Simulation summary

Ta2CrOs in P4/mmm
functional: r2SCAN meta-GGA
formation energy: -0.28 eV per atom

Tl4O5Te in I4/m
functional: MS1
remark: doubtful: it includes the strain energy of another functional's geometry
formation energy: -0.86 eV per atom